reaction Mo(CH2CHCH2)Cp(CO)2(g) + 9 O2(g) → Mo(s) + 10 CO2(g) + 5 H2(g)
functional: ωB97M(2) with measured sublimation enthalpies
remark: the same calculation in ωB97M-V missed its lab check
reaction enthalpy at 298 K: -38.36 eV

the reaction CHC* → CH* + C* on Ni/Si-terminated NiSi(111)
functional: RPBE//rev-vdW-DF2
remark: not checked against measurements; the surface itself rearranges
reaction energy (each species adsorbed separately): -0.08 eV

amorphous Al2O3 with 7.2 OH per nm², reaction MoCl5 → MoCl5* (between the inhibitors) at a full inhibitor layer of bis(dimethylamino)dimethylsilane (bound by SiMe2(NMe2)2 + H* → SiC4H12N* + C2H7N; 1.8 per nm²), 1.11 nm² cell, gas at 10 Pa
functional: transition-state theory on r2SCAN+rVV10
remark: not checked against measurements; from a constrained structure, not a true saddle; one patch of a glass that a learned potential made; the product can fall back, so it assumes a further step that takes 1 s; the slab has a lower form; the top may be a constrained point on the way into the layer; with estimated vibrations
log10 of the net rate per site in s⁻¹, ignoring competing reactions (250 °C): 2.1
log10 of the net rate per site in s⁻¹, ignoring competing reactions (400 °C): -1.8
log10 of the net rate per site in s⁻¹, ignoring competing reactions (550 °C): -4.3

rutile O2Sn, N(O)-H(i), charge 0, atom: N with 1 H at 1.03 Å, 3 Sn at 2.10 to 2.12 Å and 1 O at 2.69 Å, part of the defect
functional: HSE06 ΔSCF on r2SCAN geometries
remark: such values missed their lab check
core-level N 1s binding-energy shift (relative to N on O's site at charge -1): 2.24 eV

OH/GaN(0001) with NH2 and NH3 on the top-layer Ga atoms in a 3:1 ratio, intact molecule, surface coverage 0.95 nm^-2
functional: HSE06-D3//r2SCAN+rVV10
remark: not checked against measurements; the slab has an unscreened polarization field; at best metastable, as a reacted form is lower in r2SCAN+rVV10
adsorption energy (negative if bound): -0.41 eV

the reaction AlFI2* → AlI2* + F* on Al/Ir-terminated IrAl(110)
functional: RPBE//rev-vdW-DF2
remark: this method puts whole depositions too far uphill
reaction energy (each species adsorbed separately): 1.12 eV

reaction CHNH2* → NH2* + CH* on Si/Ti-terminated C54-TiSi2(131) (axes a < b < c)
functional: harmonic transition-state theory on RPBE//rev-vdW-DF2
log10 of the forward rate constant in s⁻¹ (200 °C): 6.5
log10 of the forward rate constant in s⁻¹ (300 °C): 7.7
log10 of the forward rate constant in s⁻¹ (400 °C): 8.6
log10 of the backward rate constant in s⁻¹ (300 °C, per site at unit coverages): 1.3

the gas-phase ion-pair formation e⁻ + TiMeCl → TiMe⁺ + Cl⁻ + e⁻
functional: r2SCAN-D4//ωB97X-D3(BJ)
remark: not checked against measurements
thermochemical threshold energy at 0 K: 7.95 eV

Al at the coincidence interface of Ir(111) with cubic (3C) SiC(111) terminated by Si, one solute per 0.77 nm² of interface, lattice-matched at 4:3 surface cells with a 30° twist, mismatch strain of 1.9% and 1.9% taken up by SiC
functional: r2SCAN
remark: this method missed its lab check; an idealized interface, with no sites tried inside the SiC; the conductor would break within itself first; includes a transfer of charge that parted faces wouldn't have
Rice-Wang change in the work of separation per solute atom (negative if embrittling) (solute on the SiC fracture surface): 0.71 eV
change in the work of separation per area (solute on the SiC fracture surface): 0.15 J/m²

adsorbate-free β-Ga2O3(010), reaction HfCl4 → HfCl3* + Cl* (dissociative adsorption), periodic surface cell, 1.37 nm²
functional: transition-state theory on ωB97M-V//r2SCAN+rVV10
remark: r2SCAN+rVV10 missed its lab check on barriers
log10 of the rate constant of crossing the barrier in s⁻¹ (from the adsorbed state, 100 °C): 10.0
log10 of the rate constant of crossing the barrier in s⁻¹ (from the adsorbed state, 200 °C): 10.6
log10 of the rate constant of crossing the barrier in s⁻¹ (from the adsorbed state, 300 °C): 10.9
log10 of the rate constant of crossing the barrier in s⁻¹ (from the adsorbed state, 400 °C): 11.1

HfZrO4 (Cmmm), As on Zr's site, with the pure elements as reservoirs
functional: r2SCAN with HSE06 band edges
remark: not checked against measurements
formation energy with Fermi level in mid gap: 8.38 eV
most stable charge with Fermi level in mid gap: 1 e

wurtzite GaN with 16.7% Zn and 16.7% Hf on the cation sublattice, (0001) growth plane, -2% biaxial strain, one quasi-random Ga32Zn8Hf8N48 simulation cell, free of domain walls
functional: r2SCAN
remark: the same calculation in r2SCAN+rVV10 missed its lab check
piezoelectric constant d33,f of a clamped film (along its normal): 2.68 pm/V